ordered AlP0.6Sb0.4 (R3m), -1.5% (10-10) biaxial strain / r2SCAN meta-GGA / strain along the (10-10) plane normal: 0.988 %
ordered Mg0.2Cd0.4Zn0.4O (R3m), +1% (10-10) biaxial strain / HSE06 hybrid DFT / strain along the (10-10) plane normal: -1.121 %
AlSc2YN4 (R-3m), -1.6% (10-10) biaxial strain / HSE06 hybrid DFT / strain along the (10-10) plane normal: 1.069 %
Ti6SeO5 (P-62m), +1% (10-10) biaxial strain / r2SCAN meta-GGA / strain along the (10-10) plane normal: -0.668 %
AlFe4VSi2 (R-3m), -0.75% (10-10) biaxial strain / HSE06 hybrid DFT / strain along the (10-10) plane normal: 0.418 %
ordered Cd0.5Hg0.5S0.5Te0.5 (R3m), -1.2% (10-10) biaxial strain / r2SCAN meta-GGA / strain along the (10-10) plane normal: 1.365 %
ordered Mg0.2Cd0.2Hg0.6S (R3m), -1.5% (10-10) biaxial strain / r2SCAN meta-GGA / strain along the (10-10) plane normal: 1.733 %
ZnSrO2 (R-3m), +1% (10-10) biaxial strain / r2SCAN meta-GGA / strain along the (10-10) plane normal: -1.062 %
InAu3Sc4 (R-3m), -1% (10-10) biaxial strain / r2SCAN meta-GGA / strain along the (10-10) plane normal: 1.008 %
ZnGeN2 (R-3m), +1% biaxial strain in the (10-10) plane / r2SCAN meta-GGA / strain along the (10-10) plane normal: -0.530 %
Pb3Mg2S3Se2 (R-3m), +2% (10-10) biaxial strain / HSE06 hybrid DFT / strain along the (10-10) plane normal: -1.728 %
LuFrSe2 (R-3m), +1.6% (10-10) biaxial strain / r2SCAN meta-GGA / strain along the (10-10) plane normal: -0.982 %